DFT results

crystal	case	functional	remark	log10 of the forward rate constant in s⁻¹ (200 °C)	log10 of the forward rate constant in s⁻¹ (300 °C)	log10 of the forward rate constant in s⁻¹ (400 °C)
reaction Ru(PhEt)(chd)* → Ru(chd)* + PhEt* on Ru(0001) precovered with 1.3 PhEt per nm²	1.59 nm² cell, PhEt: ethylbenzene, chd: 1,3-cyclohexadiene	harmonic transition-state theory on r2SCAN+rVV10//rev-vdW-DF2	the same calculation in rev-vdW-DF2 missed its lab check on clean surfaces' barriers; the saddle is mainly another motion than the bond's breaking; may be too fast, as any rise to the separated fragments isn't counted	1.5	3.6	5.1